Calculated properties

formula; space group; theory; ħω_p [eV]; root-mean-square Fermi velocity [×10⁵ m/s]; ρ·λ [×10⁻¹⁶ Ω m²]; plasma frequency along the direction where it is lowest [eV]; highest plasma frequency ωp in any direction [eV]; resistivity–mean free path product along the best axis [×10⁻¹⁶ Ω m²]
orthorhombic NiMoTi₃; #63; DFT-r2SCAN; 2.93; 2.43; 15.2; 1.98; 3.30; 12.3
BaIrAgGe; P4/nmm; DFT-r2SCAN; 3.50; 5.16; 23.5; 2.37; 3.94; 20.0
orthorhombic SnZn₅Ba₂; #63; DFT-r2SCAN; 2.48; 3.23; 29.2; 2.15; 2.85; 23.0
tetragonal Sn₆Pd₄Sr; #121; DFT-r2SCAN; 3.55; 5.06; 21.3; 3.50; 3.66; 19.9